Simulation summary

[r2SCAN+rVV10] PtGe2Te2S2 (C2/m), at 600 K: lattice thermal conductivity (a) = 6.2 W/(m K), lattice thermal conductivity (b) = 8.2 W/(m K), lattice thermal conductivity (c) = 2.0 W/(m K)
[r2SCAN] scandium tungsten oxide (Sc6WO12) (R-3): mean on site force constant (Sc) = 244 N/m, mean on site force constant (W) = 570 N/m, mean on site force constant (O) = 214 N/m
[r2SCAN+rVV10] Sr2CaSe3 (Immm), at 600 K: frequency below which heat is carried in 100 nm grains (50%) = 77 cm-1, frequency below which heat is carried in 100 nm grains (90%) = 124 cm-1
[r2SCAN+rVV10] rubidium dysprosium sulfide (RbDyS2) (R-3m), T = 300 K: lattice thermal conductivity within one 100 nm grain (a) = 4.0 W/(m K), lattice thermal conductivity within one 100 nm grain (b) = 4.0 W/(m K), lattice thermal conductivity within one 100 nm grain (c) = 1.9 W/(m K)
[r2SCAN] HfGeS (P4/nmm): mean on site force constant (Hf) = 178 N/m, mean on site force constant (Ge) = 172 N/m, mean on site force constant (S) = 141 N/m
[r2SCAN] neodymium nickel phosphide (NdNiP) (P63/mmc): nearest neighbours (Ni–P) = 2.28 Å, nearest neighbours (Nd–Ni) = 3.05 Å, nearest neighbours (Nd–P) = 3.05 Å
[r2SCAN] mercury beryllium sulfide (Hg3BeS4) (I-42m): mean longitudinal polar phonon = 23 meV
[HSE06+SOC] SrAg2GeSe4 (I222): undoped conductivity over relaxation time (a, 600 K) = 0.0031 ×10¹⁸ per Ω m s, undoped conductivity over relaxation time (a, 900 K) = 0.063 ×10¹⁸ per Ω m s, undoped conductivity over relaxation time (b, 600 K) = 0.0024 ×10¹⁸ per Ω m s, undoped conductivity over relaxation time (b, 900 K) = 0.050 ×10¹⁸ per Ω m s, undoped conductivity over relaxation time (c, 600 K) = 0.0015 ×10¹⁸ per Ω m s, undoped conductivity over relaxation time (c, 900 K) = 0.031 ×10¹⁸ per Ω m s